We ran r²SCAN+rVV10 on the reaction W-O + H2O → W-OH + H-O of one molecule with one W-O bond in amorphous WO3 (at one 1.69 Å bond picked as typical, with the attacked W bonded to 5 O, and the leaving O to 1 W, in the product) (remark: a learned potential made the glass; its cells are open ones, with large voids; the attacked bond doesn't fully break) and found that its r(W_attacked–O_leaving) is 1.88 Å, its internuclear distance r between the attacked tungsten and the oxygen of the attacking molecule is 1.93 Å, its internuclear distance r from the transferred H to the O of the attacking molecule is 2.15 Å and its distance between the leaving O and the transferred H is 0.97 Å.